HISS run on 4H-SiC [P63mc], S on C's site next to interstitial C, on the hexagonal site of C, net spin 1 μB at charge +1 and 0 μB at charge 0, in a metastable form at charge 0 (remark: such barriers missed their lab check, and real ones can be far lower) finished: Marcus barrier for hole capture in charge state 0 = 0.75 eV